crystal  space group  case  functional  remark  result
amorphous InGaZnO_x (In/Ga/Zn molar ratio 10/1/1)  -  O atom (neighbours In at 2.13 Å (which has 6 O), In at 2.16 Å (5 O), In at 2.16 Å (6 O), In at 2.23 Å (5 O); 2.61 Å from the defect) at interstitial H (charge -1; as H on metal; nearest metals In at 1.8 Å, In at 2.1 Å, In at 2.8 Å, In at 2.8 Å and In at 2.8 Å)  LAK on r2SCAN geometries  such values missed their lab check; a learned potential made the glass; usually not the lowest form at this charge  ¹⁷O quadrupole coupling constant (C_Q) -1.33 MHz; ηQ 0.46
amorphous InGaZnO_x (In/Ga/Zn molar ratio 1/2/1)  -  Zn atom (bonded to 4 O and 1 H; to 4 O without the defect; 2.02 Å from the defect) at an O vacancy holding two H (charge 0; as two H on metals; the missing O was bonded to 1 In, 2 Ga and 1 Zn; nearest metals Zn at 1.9 Å, Ga at 2.0 Å, In at 2.2 Å, Ga at 3.0 Å and Ga at 3.2 Å)  HSE06 on r2SCAN geometries  such values missed their lab check; a learned potential made the glass; includes a lasting rearrangement of the glass; the sign means little, as η is near 1  ⁶⁷Zn C_Q -23.8 MHz
a-SiO2 with OH coverage of 4.1 nm⁻²  -  O atom (in a molecule with no bond to the surface; bonded to H and C; accepting an H bond from O, donating an H bond to O) of intact adsorbed BuOH, at a coverage of 0.69/nm²  r2SCAN ΔSCF on r2SCAN+rVV10 geometries  its lab check passed, but had no case like this; one small patch, and a learned potential made the glass; the surface is metastable, as it has a lower form  binding energy Eb of the oxygen 1s level with respect to the vacuum level of the surface without adsorbates (calibrated to one measured line) 538.46 eV; ΔEB(O 1s) relative to the substrate line 0.26 eV; O 1s initial-state shift vs. the substrate line -0.07 eV; core-hole screening contribution to the O 1s BE shift relative to the substrate signal 0.33 eV
4H-silicon carbide  -  (C_i–N_i) defect complex, 4H phase, S = 1/2 center with net charge 0 e, local symmetry close to C1  HSE06 hybrid DFT  this charge is never the stable one  total spin population on the C atoms 0.77 electrons; total spin population on the N atoms 0.01 electrons; total spin population on the Si atoms 0.22 electrons
Pt(CH3) on the (111) surface of platinum  -  -  rev-vdW-DF2  -  q_ads (Bader) 0.05 e; adsorption-induced work function change at a coverage of one adsorbate per 1.29 nm² -0.47 eV; top harmonic vibrational frequency of the adsorbed species 3013 cm-1
aqueous-phase reaction between HF and SiH(SiH3)2(OSiH3) forming SiF(SiH3)2(OSiH3) and H2  -  undissociated solutes at 1 mol L⁻¹ in pure water, no explicit solvent molecules  ωB97M-V/C-PCM//B3LYP-D4  checked against only a few measurements  ΔrG(25 °C) -110.2 kJ mol⁻¹
hydrolysis of the B–F bond in [BF3–F]⁻ by H2O in aqueous solution  -  direct mechanism in pure water, no adduct, 3 extra explicit H2O  ωB97M-V/SMD//B3LYP-D4  this method missed its lab check  ΔG‡ at 25 °C (maximum rise in G from the reactants or any prior minimum) 132.5 kJ mol⁻¹; common logarithm of the transition-state theory (TST) rate per bond per second in pure water at 25 °C -10.4
gas-phase reaction Co(CO)2(NO)(NMe3) → Co(CO)(NO)(NMe3) + CO  -  -  ωB97M(2)//PBE0-D3(BJ)  this method missed its lab check; the functionals disagree widely  ΔH_diss(298 K) of the bond 187.7 kJ mol⁻¹
aluminum (Al)  Fm-3m, No. 225  decohesion at a (111) layer of tellurium atoms substituting for aluminum, 3.63 Te atoms/nm² (1 per 4 primitive in-plane cells), charge-neutral supercell, cleavage plane between atomic layers 2.30 Å apart, Te in the crystal prior to cleavage  r2SCAN meta-GGA  the guests' form in the crystal is probably only metastable  partial charge on tellurium from Bader analysis -1.74 e; minimum Te-Al distance 2.82 angstrom; length increase ΔL perpendicular to the sheet 0.23 angstrom
saddle point for the gas-phase ScCl3 + SiH4 → Sc(SiH3)Cl2 + HCl silylation reaction  -  reaction path with spin multiplicity 1  ωB97X-D3(BJ)  -  Sc-Cl distance (breaking bond) 2.54 angstrom; Mayer bond order (MBO) of the Sc–Cl bond being broken 0.48; H-Si distance (breaking bond) 2.22 angstrom; Mayer bond order (MBO) of the H–Si bond being broken 0.13; interatomic distance R(Sc-Si) of the incipient bond 2.74 angstrom; Mayer bond index for the forming Sc-Si bond 0.81
gaseous Y(MeCp)2  -  name: bis(methylcyclopentadienyl)yttrium  ωB97M-V without VV10//ωB97X-D3(BJ)  not checked against measurements  mean electronic polarisability at zero frequency 35.8 Å3
near-interfacial V_O defect containing 2 added H atoms, a-HfO2 on a-InGa3Zn2O8  -  1.0 Å into the a-HfO2 from interface 1  HSE06 hybrid DFT  one site in one model; includes a wider rearrangement of the stack; a lower structure may be missing; the passivant doesn't stay bonded at the defect; not checked against measurements  binding energy of 2 H atoms relative to separate interstitials 3.8 Å into amorphous HfO2 (positive if bound), Fermi level at the amorphous InGa3Zn2O8 valence-band edge -1.18 eV; Eb (positive = bound) vs. 2 isolated interstitial H atoms 3.8 Å into a-HfO2, EF at midgap of a-InGa3Zn2O8 -1.18 eV; EB (bound if positive) relative to 2 separate interstitial H atoms at 3.8 Å in a-HfO2, for EF = E_CBM(a-InGa3Zn2O8) -1.18 eV
a-Si3N4 surface bearing 4.3 NH2 groups and 4.3 NH groups per nm²  -  reaction Mo(CO)6 → Mo(CO)5* + CO at a full inhibitor layer of butylamine (bound by BuNH2 → C4H11N*; 1.7 per nm²), less one molecule per cell,, 10 Pa gas pressure, 1.16 nm² cell  transition-state theory on ωB97M-V//r2SCAN+rVV10  not checked against measurements; its edge-sharing tetrahedra may be unusually reactive; one patch of a glass that a learned potential made; the slab has a lower form; with estimated vibrations  activation energy for reaction out of the adsorbed state from the Arrhenius equation at 250 °C 1.16 eV; common logarithm of the forward reaction rate coefficient (per second, from the adsorbed state) at 250 °C 1.0; log10 of the reverse rate constant in s⁻¹ at 250 °C 6.5; log10 γ (γ = reaction probability per collision) at 250 °C -10.0
a-InGaZnO4 (low density, 5.53 g/cc)  -  O atom (neighbours Zn at 1.88 Å (which has 3 O), Zn at 1.93 Å (4 O), In at 2.01 Å (4 O); 3.39 Å from the defect) at an O vacancy (charge +2; the missing O was bonded to 2 In and 1 Zn; nearest metals Zn at 2.8 Å, In at 2.9 Å, Zn at 3.2 Å, In at 3.3 Å and Ga at 3.6 Å)  LAK ΔSCF on r2SCAN geometries  not checked against measurements; a learned potential made the glass; without the cell's charged background, about 0.2 eV higher per unit of positive charge  O 1s XPS binding energy shift vs. the mean over O atoms in the defect-free film -0.10 eV
bare Ru(0001)  -  reaction Hf(OtBu)4 → C16H35HfO4* + H* (by C-H scission; Hf(OtBu)4 = tetrakis(tert-butoxo)hafnium) at a full inhibitor layer of (dimethylamino)trimethylsilane (bound by SiMe3(NMe2) → SiC5H14N* + ½ H2; 1.9 per nm²), 1.57 nm² cell, gas at 10 Pa  transition-state theory on optB88-vdW//r2SCAN+rVV10  not checked against measurements; an unconfirmed saddle; assumes that the H is carried off; the inhibitors move aside, over an unknown barrier; with estimated vibrations  lg(r_net / s⁻¹) per site, competing pathways excluded, T = 150 °C -6.7; lg(r_net / s⁻¹) per site, competing pathways excluded, T = 250 °C -6.5; lg(r_net / s⁻¹) per site, competing pathways excluded, T = 350 °C -6.4
H_i defect in amorphous In-Ga-Zn oxide, cation ratio In:Ga:Zn = 1:3:6  -  independent structural model 1 with 154 atoms  DD-PBE0 + transition-state theory with r2SCAN prefactors  a learned potential made the glass; the activation energy is too high, to judge by measurements  common logarithm of the defect's diffusion coefficient in cm² s⁻¹, charge state +1, 100 °C -17.8; common logarithm of the defect's diffusion coefficient in cm² s⁻¹, charge state +1, 200 °C -14.3; common logarithm of the defect's diffusion coefficient in cm² s⁻¹, charge state +1, 300 °C -12.1; common logarithm of the defect's diffusion coefficient in cm² s⁻¹, charge state +1, 400 °C -10.5
wurtzite GaN  P63mc  Cu on Ga's site, charge +1, spin 3/2, about C3v symmetry, nucleus: Cu with 4 N at 1.96 Å, part of the defect and with the most spin  PBEsol on HSE06 geometries  not checked against measurements  ⁶³Cu NQCC (eQV_zz/h) -2.46 MHz
solution-phase equilibrium [CaCl(H2O)6]⁺ ⇄ [CaCl(OH)(H2O)5] + H⁺ (solvent: water)  -  -  r2SCAN-D4/SMD//B3LYP-D4 with no outer waters and a literature proton hydration energy  the same calculation in ωB97M-V/SMD missed its lab check; the method's mean absolute error on like measurements is 4.0 log units  −log₁₀ Ka (T = 25 °C) 14.5
niobium monocarbide (NbC)  Fm-3m, No. 225  cobalt diffusing by the vacancy mechanism, substitutional on the Nb site, paired with V_Nb  r2SCAN meta-GGA  -  Q_Bader(Co), lowest-energy state 0.81 e; μ(Co) in the lowest-energy state 1.77 μB; relaxation volume in the lowest-energy state -5.3 Å3; nearest cobalt-carbon separation in the lowest-energy state 2.11 angstrom
Si(111), with one H on each top Si atom, then modified (added HCl: 0.9 per nm²)  -  recoil ejection of Cl from the surface, kick along the outward normal to the Cl atom, which has 1 Cl-Si bond to the surface and lies 0.15 Å below the highest atom, 1.15 nm² cell at 0 K  r2SCAN meta-GGA  Bader's method divides the host's own bonds unreliably  average net atomic charge (Bader) per Si atom bonded to it before the recoil is applied 0.60 e
N_O in W(110)/m-HfO2(010)/W(110) (O excess of 5.6 nm⁻²)  -  interface #1, 1.7 Å from the electrode's outermost atomic layer, first shell of 2 Hf and 2 W, 9.4×10¹³/cm²  LAK  one site in one model  number of electrons transferred from the defect to the electrode (Bader) -0.34; atoms-in-molecules (AIM) net charge on the nitrogen atom -1.67 e
half-monolayer (2×1) phase of O in triply coordinated sites on Mo(110)  -  surface Mo atom (bonded to O and 10 Mo, and to N of the adsorbate; 1.0 Å below the adsorbate-free surface's top heavy atom) beside intact adsorbed SiMe2(NMe2)2, at a coverage of 0.89/nm²  r2SCAN ΔSCF on r2SCAN+rVV10 geometries  its lab check passed, but had no case like this  Mo 3d5/2 core-level binding energy (CLBE, Fermi-level reference, aligned to one measured peak) 228.11 eV; ΔEB(Mo 3d5/2) relative to the substrate line 0.21 eV; Mo 3d5/2 initial-state shift vs. the substrate line 0.38 eV; core-hole screening contribution to the Mo 3d5/2 BE shift relative to the substrate signal -0.17 eV
free-standing (111) slab of polar orthorhombic (Pca21) Hf0.5Zr0.5O2 with 5 cation layers  -  c-axis polarization, plane-by-plane Hf/Zr alternation, top and bottom each with 4 NH in place of O per 45 Å² cell  one-shot HSE06 on r2SCAN+rVV10 orbitals and geometries  this method missed its lab check; sensitive to the arrangement of H; the k-mesh can miss a band edge  ionisation energy from the bulk band edge (polarisation's positive face) 5.52 eV; bulk-referenced ionization potential of the negatively polarized surface 7.24 eV
clean (111) surface of rhodium  -  surface Rh atom (bonded to 9 Rh, and to Cl of the adsorbate; level with the adsorbate-free surface's top heavy atom; one of 8 alike) beside reacted PCl3 (split into P (on Rh) and 3 × Cl (on Rh)), at a coverage of 1.01/nm²  r2SCAN on r2SCAN+rVV10 geometries  other products may be lower  net Bader charge of the rhodium atom in the ground state 0.08 e; Rh Bader charge (core-hole state, incl. hole charge) -0.05 e; initial-state ΔBE(Rh 3d5/2) range across like atoms (max − min) 0.15 eV
TaH2Cp adsorbed on Si-terminated TaSi2(10-12)  -  -  optB88-vdW//rev-vdW-DF2  the same calculation in rev-vdW-DF2 missed its lab check; the surface itself rearranges  formation energy, ΔE_form, using solid Ta, CH4 gas and H2 gas as references 3.00 eV
the reaction RuH(PF3)2* → Ru(PF3)2* + H* on Ru/Si-terminated CsCl-type RuSi(110)  -  -  harmonic transition-state theory on rev-vdW-DF2  this method missed its lab check on barriers  log10(kf/s⁻¹) at 200 °C 7.4; log10(kf/s⁻¹) at 300 °C 8.4; log10(kf/s⁻¹) at 400 °C 9.2; log10(k_rev/s⁻¹) at 300 °C, per site at unit coverages 10.2
an isolated pair of neutral Y and Cd atoms  -  lowest electronic state found, relative to the separate atoms  scalar-relativistic ωB97M-V  not checked against measurements  pair potential V(r) at r = 0.3 Å 11038.0 eV; pair potential V(r) at r = 0.35 Å 7563.8 eV; pair potential V(r) at r = 0.4 Å 5285.2 eV; pair potential V(r) at r = 0.45 Å 3732.2 eV; pair potential V(r) at r = 0.5 Å 2723.0 eV; pair potential V(r) at r = 0.6 Å 1563.0 eV
dissociation Al(C2H5)(acac)* → Al(C2H5)* + acac* on the Al/Sc-terminated Al3Sc(111) surface  -  acac: acetylacetonate  rev-vdW-DF2  the saddle has no imaginary mode on a rigid slab  length of the breaking Al-C bond in the transition state 3.34 angstrom; ZPE(TS) − ZPE(reactant state) -0.05 eV
gaseous MgCp2(NCMe)  -  NCMe: acetonitrile  PBE0-D3(BJ)  -  shortest center-to-ligand Mg-C distance 2.383 angstrom; longest center-to-ligand Mg-C distance 2.446 angstrom; distance from the central Mg to the ligand N atom 2.195 angstrom; IAO charge on the central Mg 1.75 e; QTAIM atomic charge q(Mg) at the central atom 1.74 e
single Mo adatom on the Cu(111) surface whose outermost layer is one-quarter Mg  -  -  DFT (PBEsol)  the same calculation in r2SCAN+rVV10 missed its lab check on metal adatoms; the added element's arrangement is assumed  adsorption energy relative to the free atom (negative = bound) -3.212 eV
hydroxylated monoclinic ZrO2(-111), with 4.5 bridging OH per nm²  -  C atom (bonded to H and 2 C) of intact adsorbed acetylacetone (enol), coverage 0.75 per nm²  PBEsol ΔSCF on r2SCAN+rVV10 geometries  not checked against measurements; at best metastable, as a reacted form is lower; a bond of the surface opens  C 1s binding energy shift relative to C bonded to H and 2 C in gas-phase acetylacetone -0.95 eV
amorphous InGaO_x (In/Ga = 1/1)  -  O atom (bonded to 2 In and 2 Ga at 1.94 to 2.28 Å), non-defective cell, melt-quench realization 3  r2SCAN with semicore states  such values missed their lab check; a learned potential made the glass; the sign means little, as η is near 1  ¹⁷O quadrupole coupling constant (C_Q) -1.07 MHz